Calculations on K2TbErSe4 (space group P2/m) with r2SCAN+rVV10 yield an energy offset between the first and second valence bands of 0.00 eV. Calculations on tetragonal CaMg$_2$BiN (space group #123) with r2SCAN meta-GGA yield a L* (CIELAB colour) of 67, a colour parameter a* of 0.00, a CIE 1976 b* coordinate of -5 and a C* of 5.